antipolar o-ZrO₂ (Pbca) with 12.5% Ga cation substitution compensated by 3.12% vacancies on the O sublattice, clamped to the polar phase's (111) plane at -2% biaxial strain, in its own lowest orientation, one quasi-random Zr28Ga4O62 cell
functional: r2SCAN+rVV10
effective coordination number around Ga: 5.3
mean bond distance of Ga to its bonded neighbours: 1.986 angstrom
effective coordination number around Zr: 6.6
mean bond distance of Zr to its bonded neighbours: 2.129 angstrom
effective coordination number around O: 3.3
mean bond distance of O to its bonded neighbours: 2.109 angstrom

layered hexagonal (held flat) GaN with In on 8.33% of the cation sites, clamped to the wurtzite phase's (0001) plane at 0% biaxial strain, one quasi-random Ga44In4N48 cell
functional: r2SCAN+rVV10
effective coordination number around Ga: 3.1
mean bond distance of Ga to its bonded neighbours: 1.844 angstrom
effective coordination number around In: 3.6
mean bond distance of In to its bonded neighbours: 2.065 angstrom
effective coordination number around N: 3.0
mean bond distance of N to its bonded neighbours: 1.851 angstrom

rock salt GaN with Mg on 6.25% of the cation sites and Mo on 2.08% of the cation sites, stress-free, one quasi-random Ga44Mg3MoN48 cell
functional: r2SCAN+rVV10
effective coordination number around Ga: 5.9
mean bond distance of Ga to its bonded neighbours: 2.105 angstrom
effective coordination number around Mg: 6.0
mean bond distance of Mg to its bonded neighbours: 2.175 angstrom
effective coordination number around Mo: 4.8
mean bond distance of Mo to its bonded neighbours: 1.976 angstrom

zinc and germanium co-doped GaN, rocksalt phase, at 16.7% and 16.7% of the cation sites, respectively, stress-free, one quasi-random Ga32Zn8Ge8N48 cell
functional: r2SCAN+rVV10
effective coordination number around Ga: 5.9
mean bond distance of Ga to its bonded neighbours: 2.105 angstrom
effective coordination number around Ge: 5.9
mean bond distance of Ge to its bonded neighbours: 2.030 angstrom
effective coordination number around Zn: 5.9
mean bond distance of Zn to its bonded neighbours: 2.180 angstrom

(Mg, Ge) co-doped layered hexagonal GaN with 8.33% Mg and 8.33% Ge on the cation sites, layers held flat, stress-free, one quasi-random Ga40Mg4Ge4N48 cell
functional: r2SCAN+rVV10
effective coordination number around Ga: 3.7
mean bond distance of Ga to its bonded neighbours: 1.950 angstrom
effective coordination number around Mg: 4.1
mean bond distance of Mg to its bonded neighbours: 2.062 angstrom
effective coordination number around Ge: 4.1
mean bond distance of Ge to its bonded neighbours: 1.914 angstrom

(Mg, Sn) co-doped layered hexagonal GaN with 16.7% Mg and 16.7% Sn on the cation sites, layers held flat, stress-free, one quasi-random Ga32Mg8Sn8N48 cell
functional: r2SCAN+rVV10
effective coordination number around Ga: 3.7
mean bond distance of Ga to its bonded neighbours: 1.966 angstrom
effective coordination number around Mg: 4.2
mean bond distance of Mg to its bonded neighbours: 2.098 angstrom
effective coordination number around Sn: 4.5
mean bond distance of Sn to its bonded neighbours: 2.091 angstrom